Computed values

With r2SCAN + T-matrix and Boltzmann transport, we obtain for a Si-on-O substitution in β-Ga2O3 (threefold-coordinated O site with two tetrahedral Ga neighbors, neutral charge state, Si relaxed off-center, defect concentration 1×10²⁰ cm⁻³, directionally averaged) (remark: this method missed its lab check) a lattice thermal conductivity at 300 K (free paths limited by boundaries to 20 nm) of 4.94 W/(m K), a lattice thermal conductivity at 300 K (free paths limited by boundaries to 100 nm) of 7.67 W/(m K) and a lattice thermal conductivity at 300 K (free paths limited by boundaries to 1000 nm) of 11.7 W/(m K).

With HISS, we obtain for a Se vacancy with added N near the interface of amorphous Al2O3 on monolayer WSe2 (1.6 Å into the monolayer WSe2 from interface 1) (remark: one site in one model; one charge is only metastable; includes a wider rearrangement of the stack; the same calculation in HSE06 missed its lab check) a transition level above valence band of monolayer WSe2 (+1/0) of -0.29 eV.

With r2SCAN+rVV10, we obtain for the reaction Zn-O + H2S → Zn-SH + H-O of one molecule with one Zn-O bond in amorphous phase of InGaZnO4 (at one 1.97 Å bond picked for a low transition state and for a low product, with the attacked Zn bonded to 4 O, and the leaving O to 2 Zn and 2 In at angles of 84°, 113° and 166° to the bond, with the molecule beside it, before it reacts) (remark: a learned potential made the glass; other bonds change too) a Bader charge of the attacked Zn of 1.28 e, a Bader charge of the leaving O of -1.28 e, a Bader charge of the molecule's S of 0.01 e and a Bader charge of the transferred H of -0.01 e.

Calculations on the band of the C-C stretch of CH bonded to two C and Hf (mixed with the rock of CH3 bonded to N; the lower in wavenumber of 2 such; one mode per cell) at the reacting site before the step O-Hf(C5H5)(NMe2)2* → O-HfH(C5H5)(NMe2)* + MeN=CH2 (earlier: HfCp(NMe2)3 binds at O-H and loses NMe2 as HNMe2) on α-cristobalite SiO2(101) with 4.9 single silanols per nm² (1.6 nm² cell) with r2SCAN+rVV10 yield a mean length of the stretching bonds of 1.416 Å, a Cartesian force constant between the bond's two atoms (along the bond) of 29.0 eV/Å² and a share of the named motion in the band of 57 %.

Calculations on a 3-layer GaS stack with AbbA BaaB AbbA stacking (stacking notation starts at the bottom, capitals mark anions) with rev-vdW-DF2 (remark: not checked against measurements; this method probably binds layers somewhat too strongly) yield an interlayer binding energy (per interface) of 15.75 meV/Å².

Calculations on C (space group P63/mmc) (layered graphitic form, fully relaxed shear deformation on the (10-10)[-12-10] slip system) with r2SCAN+rVV10 (remark: past the first instability in r2SCAN+rVV10) yield a volume change (at 1.4% shear strain) of 0.0 %, a volume change (at 3.5% shear strain) of 0.0 %, a volume change (at 7% shear strain) of 0.1 %, a volume change (at 10.5% shear strain) of 0.2 %, a volume change (at 14% shear strain) of 0.5 % and a volume change (at 17.5% shear strain) of 0.4 %.

With PBEsol at r2SCAN's lattice, we obtain for O on N's site next to interstitial F in wurtzite GaN (space group P63mc) (charge 0, Cs symmetry, local vibrational mode: the highest of 5, mostly of atoms other than the defect's O and F) (remark: may lie within the host's longitudinal optical band) a harmonic wavenumber (72-site cell, one k-point) of 758 cm-1.

Calculations on Al on Hf's site next to Al on Hf's site in monoclinic HfO2 (space group P21/c) (net spin 0 μB at charge 0 and 1 μB at charge -1, in a metastable form at charge -1) with HISS (remark: one charge is never the lowest (negative U); this method missed its lab check) yield a transition level above valence band (0/-1) of 2.99 eV and a transition level below conduction band (0/-1) of 3.59 eV.

With r2SCAN+rVV10//rev-vdW-DF2, we obtain for CH3OH* → CH3O* + H* on acac-precovered Ru(10-15) (1.8 acac/nm²) (1.69 nm² cell, acac: acetylacetonate) (remark: the same calculation in rev-vdW-DF2 missed its lab check on clean surfaces' barriers; the barrier may be too high, as the path starts above the reactants' lowest state; any barrier to entering the layer is left out) an energy of the transition state relative to the gas-phase reactant of -0.34 eV.

With rev-vdW-DF2//r2SCAN+rVV10, we obtain for the removal of one surface atom as H2O(g) on rearranged form of fluorinated α-Al2O3(1-102), with terminal F and bridging F, after adsorbing 1.6 HF per nm² (1.22 nm² cell) (remark: not checked against measurements; a rebuilt layer, which a real surface needn't reach; an upper bound) a removal energy (at the easiest site found, with any ligands taken from the surface) of 3.26 eV.

With r²SCAN, we obtain for Zr diffusion by exchange with a vacancy in TiB2 (space group P6/mmm) (on the Ti sublattice, in a pair with one Ti vacancy) (remark: not checked against measurements; activation energies built on it missed their lab check) a migration barrier (within the (001) plane) of 6.37 eV, a upper bound on the migration barrier (in all three dimensions) of 11.05 eV and a top of the highest hop in which the guest moves (above the lowest guest-vacancy pair) of 6.37 eV.

Calculations on NH2NH adsorbed on Rh(111) precovered with 3.0 PF3 per nm² (1.01 nm² cell) with optB88-vdW//rev-vdW-DF2 (remark: the same calculation in rev-vdW-DF2 missed its lab check on clean surfaces) yield a formation energy (against NH3(g) and H2(g)) of 0.31 eV and a change in adsorption energy from the clean surface (positive if weaker) of -0.16 eV.

Calculations on the aqueous oxidation of the Ge-Ge bond of GeH-Ge at a corner of a ten-atom cage cut from germanium and capped with H, as on a (111) face (a cluster model of germanium) by HO2⁻ (3 further explicit waters, etchant at 1 mol/L, multistep oxidation) with ωB97M-V/C-PCM//B3LYP-D4 (remark: this method missed its lab check; no saddle was found, so a constrained structure stands in for it; in ωB97M-V/SMD it lies below a neighboring minimum, so is no barrier from that side) yield a Gibbs energy of the first transition state relative to the separated reactants (Ge-O forms, 25 °C) of 93.2 kJ/mol.

Calculations on oxygen interstitial close to the amorphous Al2O3/amorphous InGaZnO4 interface (1.5 Å into the amorphous InGaZnO4 from interface 2, bonded to 1 In + 2 O at charge +2, bonded to 1 Al + 1 Ga + 1 In + 1 Zn at charge -2) with r²SCAN (remark: one site in one model; a metastable level in HSE06; the glass itself may hold the carrier; includes a wider rearrangement of the stack; not converged with the cell's size; its depth differs with its charge; the same calculation in HSE06 missed its lab check) yield a transition level above valence band of amorphous InGaZnO4 (-1/-2) of 0.47 eV.

Calculations on an O atom (bonded to 3 Ga; 3.04 Å from the defect) at an O vacancy (charge 0; the missing O was bonded to 2 In and 2 Ga; nearest metals Ga at 1.5 Å, In at 1.8 Å, In at 2.2 Å, Ga at 2.5 Å and Ga at 3.7 Å) in amorphous In-Ga-O with In:Ga = 1:2 with LAK on r2SCAN geometries (remark: such values missed their lab check; a learned potential made the glass) yield a quadrupole coupling C_Q of ¹⁷O of 5.02 MHz.

Calculations on Ti substituting for Cu at the Σ5 (310)[001] symmetric tilt grain boundary in θ-CuAl2 (solute coverage of 1.1 nm⁻²) with LAK + Landauer transport (remark: the same calculation in r2SCAN missed its lab check on pure metals' clean boundaries; may include another fault beside the boundary; a lower, rearranged form isn't counted; may not be converged) yield a specific resistance added to the clean boundary's of 0.268 fΩ m², a specific resistance of 0.792 fΩ m², a mean electron reflection probability of 41.9 % and a Landauer conductance per area of 0.5286 ×10¹⁵ S/m².

With r²SCAN, we obtain for Ga on Zr's site next to Ge on Zr's site in monoclinic ZrO2 (space group P21/c) (charge -1, atom: Ge with 6 O at 1.87 to 2.28 Å, part of the defect) a Bader charge of Ge (ground state) of 2.48 e.

With ωB97M-V/SMD//B3LYP-D4 with no outer waters, we obtain for [Hf(C6H8N3O2)(OH)3(H2O)] (solvent: water) (capped octahedral, singlet, ligand bound by 1 amine N, 1 carboxyl O and 1 ring N, protonated at ring N; ligand, in any protonation state: L-histidinate) a Wiberg bond order from Hf to the ligand's carboxyl O of 0.42, a Wiberg bond order from Hf to the ligand's amine N of 0.34, a Wiberg bond order from Hf to the ligand's ring N of 0.34, a lowest Wiberg bond order from Hf to hydroxide of 0.75, a highest Wiberg bond order from Hf to hydroxide of 0.78 and a Wiberg bond order from Hf to water of 0.28.

With r²SCAN, we obtain for Sn segregated at the Σ7 (321)[-111] symmetric tilt grain boundary in fcc Ir (Ir substitutional site, 0.5 Å off the boundary plane, 1 solute/0.83 nm²) (remark: this method missed its lab check) a segregation energy from a substitutional site in bulk Ir (negative if bound) of -0.42 eV.

With r2SCAN+rVV10, we obtain for an Al atom (bonded to 3 C, and to N of the surface) of intact adsorbed AlMe3 on Si(100)-(2×1) slab with one NH2 at the same end of every dimer in a row and one H at the opposite end (coverage 0.85 × 10¹⁴ cm⁻²) a shortest bond length Al-C of 1.98 Å, a longest bond length Al-C of 1.99 Å, a bond length Al-N (to the surface) of 2.04 Å and a height above the adsorbate-free surface's top heavy atom of 1.6 Å.

With GGA-PBEsol, we obtain for the band of the rock of CH3 bonded to three Mo (the higher in wavenumber of 2 such; one mode per cell) at the reacting site after the step AlMe3 → AlMe2* + Me* on bare Mo(110) (1.1 nm² cell) (remark: not checked against measurements; the product may have lower forms) an infrared intensity (per cell, field normal to the surface) of 0.0 km/mol.

Calculations on the reaction Si-CH3 + H2S → Si-SH + CH4 of one molecule with one Si-CH3 bond in a-SiC:H with 42 at.% H (modeled as Si40C44H60) (at a representative 1.88 Å Si–C bond, with the attacked Si coordinated by 4 C, and the leaving C by 3 H and 1 Si at 106°, 108° and 120° to that bond) with PBE0-D3(BJ) on r2SCAN+rVV10 geometries (remark: the same calculation in r2SCAN+rVV10 missed its lab check on reaction energies; the glass is a bond-switching model) yield a reaction energy (from the free gas and the empty glass, with the by-product removed to the gas, negative if favourable) of -0.92 eV.

With r2SCAN with half a core hole, we obtain for an O atom (neighbours Ga at 1.88 Å (which has 4 O), Ga at 1.93 Å (5 O), Zn at 1.94 Å (4 O)) in amorphous Ga-Zn oxide (Ga:Zn = 2:1) (defect-free, quenched sample 6, 1 eV broadening, energy scale calibrated to ZnO's measured peak) (remark: not checked against measurements; a learned potential made the glass) a peak cross-section of the O K-edge absorption (1st of 2 peaks) of 1.21 Mb and a peak cross-section of the O K-edge absorption (2nd of 2 peaks) of 1.18 Mb.

Calculations on a lone Xe atom on free-standing 2D h-BN with a 10-atom vacancy of two fused rings, the pore rim of 8 atoms each carrying one H (TS geometry for translocation, relaxed defect not the same on both sides, one termed the upper side) with r2SCAN+rVV10 yield a widening of the opening (mean in-plane move of the nearest atoms away from the guest) of 0.15 Å.